First-principles data

Au7 Ga2 Zn2 [Imm2, #44] | r2SCAN meta-GGA | enthalpy of formation: -0.12 eV/atom
Mn1 Pb2 [I4/mcm, #140] | r2SCAN meta-GGA (remark: not the ground state; doubtful: it includes the strain energy of another functional's geometry) | enthalpy of formation: 0.11 eV/atom
CaLa3Pt2 [Pmc21] | vdW-DF-cx (remark: doubtful: it includes the strain energy of another functional's geometry) | enthalpy of formation: -0.75 eV/atom
C2 Ga1 Mg1 V4 [P-6m2, #187] | r2SCAN meta-GGA | enthalpy of formation: -0.47 eV/atom